| Formula | System | Functional | Kinetic energy of the GaCl3 along the normal (at 60.88 fs) [eV] | Kinetic energy of the GaCl3 along the normal (at 136.79 fs) [eV] | Kinetic energy of the GaCl3 along the normal (at 226.1 fs) [eV] | Kinetic energy of the GaCl3 along the normal (at 333.27 fs) [eV] | Kinetic energy of the GaCl3 along the normal (at 471.7 fs) [eV] |
|---|---|---|---|---|---|---|---|
| initially adsorbate-free GaAs(110) slab with Cl added at an areal density of 8.9 nm⁻² | recoil ejection of GaCl3 from the surface, kick along the outward normal to the group GaCl3 as a whole, which has 1 Ga-Cl bond to the surface and whose Ga lies 1.78 Å below the highest atom, 1.35 nm² cell at 0 K, one trajectory after a recoil of 0.6829 eV | r²SCAN molecular dynamics | 0.54 | 0.34 | 0.23 | 0.16 | 0.10 |